According to r2SCAN+D3(BJ), Cu₄ZrS₄ (space group I4̄2m) (biaxial ε∥ = +0.8%, (110) plane) has a mean atomic volume of 18.2 Å³/atom. At the HSEsol+SOC level, Hf₂V₃Pt (space group R3̄m) (+1.5% axial strain in the [0001] direction) shows a mean atomic volume of 15.8 Å³/atom. According to DFT-r2SCAN, ScRhPt₂ (space group P4/mmm) (-2% axial strain in the [100] direction) has a mean atomic volume of 15.3 Å³/atom. At the DFT-HSE06 level, CsO₃ (space group P2₁) shows a mean atomic volume of 20.9 Å³/atom.